Q: What does DFT (PBEsol) give for tetragonal (P42/nmc) ZrO2 with Ca on 3.12% of the cation sites and compensating vacancies on 1.56% of the O sites (clamped to the polar phase's (111) plane at -1% biaxial strain, in its own lowest orientation, one quasi-random Zr31CaO63 cell) (remark: the same calculation in r2SCAN+rVV10 missed its lab check)?
A: The mean static relative permittivity at constant strain is 50.5, the zero-frequency out-of-plane permittivity, strain-clamped, with the fourfold axis roughly 55° from the film normal is 61.3, the lowest principal static κ at fixed strain is 21.2, the intermediate principal static dielectric constant at constant strain is 50.1 and the largest eigenvalue of the static dielectric tensor at fixed strain is 80.2.

Q: What does transition-state theory on rev-vdW-DF2//r2SCAN+rVV10 give for the reaction O-[C3H9Si]* + Hf(NMe2)4 → O-Hf(NMe2)3* + [C3H9Si]NMe2 (Hf(NMe2)4 = tetrakis(dimethylamido)hafnium) at a full inhibitor layer of hexamethyldisilazane (bound by SiMe3(NHSiMe3) + H* → SiC3H9* + SiC3H11N; 2.5 per nm²) on amorphous HfO2 film surface with an areal OH density of 6.7/nm² (1.19 nm² cell, gas at 10 Pa) (remark: not checked against measurements; an unconfirmed saddle; one patch of a glass that a learned potential made; other bonds change too; with estimated vibrations)?
A: The base-10 logarithm of the unimolecular rate constant from the adsorbed state in s⁻¹ at 250 °C is -10.5.

Task: estimate the rev-vdW-DF2 result for the (100) surface of ScSi in Cmcm (axes: 4.0 × 9.9 × 3.7 Å) (remark: not checked against measurements).
Answer: WF 4.12 eV

Q: What does CCSD(T) with measured sublimation enthalpies and rev-vdW-DF2's formation energy of the solid give for the reaction Ir(CH2CHCH2)3(g) + AlH3(N(CH3)3)(g) → IrAl(s) + 11/2 C2H4(g) + HCN(g) + 2 H2(g)?
A: The ΔH_rxn(298 K) is 0.48 eV.